Task: estimate the MS-PBEl result for the (001) facet of AuSb (Pnma, #62) (11.2 Å thick layer).
Answer: DOS within ~0.4 eV of EF 0.466 states/eV per atom

Q: What does PBEsol give for half-Heusler MgNiSb?
A: The DOS within ~0.4 eV of EF is 0.473 states/eV per atom.

Q: What does HSE12s give for an Ag_Ir center in IrNb3 (Pm-3n, #223) (1 out of 8)?
A: The DOS within ~0.4 eV of EF is 0.607 states/eV per atom.

Q: What does PBEsol give for a V_Sc (q = 0) center (site 2 of 2) in As5GeSc8 (I-4, #82) (28-atom simulation cell)?
A: The DOS within ~0.4 eV of EF is 0.739 states/eV per atom.

Q: What does PBEsol give for La3Rh9B2Ge (P-3m1)?
A: The DOS within ~0.4 eV of EF is 0.556 states/eV per atom, the isotropic shear modulus μ (Hill approximation) is 33.98 GPa, the VRH Young's modulus is 95.43 GPa, the elastic constant C11 is 215.9 GPa, the elastic constant C12 is 133.4 GPa and the elastic constant C13 is 154.4 GPa.

Q: What does PBEsol give for a Zn_Cu center in AuCu2La2 (P4/mbm, #127) (1 out of 12)?
A: The DOS within ~0.4 eV of EF is 0.823 states/eV per atom.

Q: What does vdW-DF3-opt1 give for a neutral N vacancy in Ti5Ge3N (P63/mcm) (36-atom cell)?
A: The DOS within ~0.4 eV of EF is 0.626 states/eV per atom.

Task: estimate the r2SCAN result for Au9Sn2W (P1, #1) (intermediate defect pair).
Answer: DOS within ~0.4 eV of EF 0.446 states/eV per atom

Q: What does r²SCAN+rVV10 give for NbNi2Si4Ti (P4mm, #99)?
A: The DOS within ~0.4 eV of EF is 0.626 states/eV per atom.

Q: What does TM give for Hf3N7Ti4 (R3m, #160)?
A: The DOS within ~0.4 eV of EF is 0.383 states/eV per atom.

Q: What does BEEF-vdW give for a H_i (q = 0) center in CuFe2S3 (Pnma, #62) (24-atom simulation cell)?
A: The DOS within ~0.4 eV of EF is 0.681 states/eV per atom, the spin polarization around the Fermi energy is -3.98 %, the total spin moment ms of the cell is 2.134 μB and the largest atomic spin magnetic moment is 0.494 μB.

Task: estimate the PBEsol result for a Zn_Ti (q = 0) center (next to 4 Ti and 12 Zn) in HfTi3Zn8 (P3m1, #156) (36-atom simulation cell).
Answer: DOS within ~0.4 eV of EF 0.716 states/eV per atom, spin polarization around the Fermi energy -6.08 %, total spin moment ms of the cell 9.716 μB and largest atomic spin magnetic moment 1.004 μB

Task: estimate the r2SCAN result for Y3Ir7Ni2 (C2/m).
Answer: DOS within ~0.4 eV of EF 0.766 states/eV per atom

Q: What does r²SCAN+SOC give for a Sb_Sn center in FeNb6Sn2 (P31m, #157) (1 out of 6)?
A: The DOS within ~0.4 eV of EF is 0.691 states/eV per atom.

Task: estimate the GAM result for HfN2Zr3 (Cmmm, #65).
Answer: DOS within ~0.4 eV of EF 0.458 states/eV per atom

Q: What does r²SCAN-L give for Ba2O6SnY (Fm-3m, #225)?
A: The DOS within ~0.4 eV of EF is 0.782 states/eV per atom.

Task: estimate the r2SCAN result for a V_Si (q = 0) center (site 2 of 4) in CSi4 (C2/m, #12) (30-atom simulation cell).
Answer: DOS within ~0.4 eV of EF 0.246 states/eV per atom

Task: estimate the BEEF-vdW result for As3B2In3P2 (Cm, #8).
Answer: DOS within ~0.4 eV of EF 0.058 states/eV per atom

Q: What does PBEsol give for PdV5 (Cmmm, #65)?
A: The DOS within ~0.4 eV of EF is 1.033 states/eV per atom.

Q: What does r2SCAN give for Ga4LaScZn8 (C2/m, #12)?
A: The DOS within ~0.4 eV of EF is 0.292 states/eV per atom and the enthalpy of mixing ΔH_mix from the Cmmm end members ScZn4Ga2 and LaZn4Ga2 is 15.85 meV atom⁻¹.

Q: What does HSE06 give for a Bi_Au (q = 0) center in AuBi2Pd3Sb6 (R-3, #148) (48-atom simulation cell)?
A: The DOS within ~0.4 eV of EF is 0.357 states/eV per atom.

Q: What does r2SCAN give for a neutral Mo-on-W antisite (site 2 of 2) in TiW2MoAl12 (Pmm2) (32-atom cell)?
A: The DOS within ~0.4 eV of EF is 0.358 states/eV per atom.

Task: estimate the HISS result for HfNb2VN4 (P3m1).
Answer: DOS within ~0.4 eV of EF 0.216 states/eV per atom

Task: estimate the LAK result for Ni2PdPtSi4 (Pm, #6).
Answer: DOS within ~0.4 eV of EF 0.297 states/eV per atom